First-principles data

A Hf atom (in Cl3Hf; bonded to 3 Cl, and to 3 O of the surface) of the adsorbed product of the step O-H* + HfCl4 → O-HfCl3* + HCl on OH-terminated m-HfO₂(001) (7.6 bridging OH nm⁻²) (areal coverage of 0.95 per square nanometer) was studied in r2SCAN on r2SCAN+rVV10 geometries (remark: the product may have lower forms), where its initial-state Bader charge of Hf (no core hole) equals 2.52 e, its Bader charge on core-ionised Hf, counting the hole's positive charge equals 2.59 e and its Bader electrons gained by the adsorbate upon core-hole creation (overestimates the charge transfer) equals 0.40.